Simulation summary

Crystal & System & Method & Remark & ∫(ρ↑ − ρ↓) dV over the atom's Voronoi cell [electrons] \\
\hline
monoclinic HfO2 & Al_Hf–Zr_Hf complex, charge 0, spin 1/2, about C1 symmetry, nucleus: Hf with 7 O at 2.04 to 2.29 Å, 2.29 Å from the atom with the most spin & r²SCAN on HSE06 geometries & a lower, rearranged state exists & -0.011 \\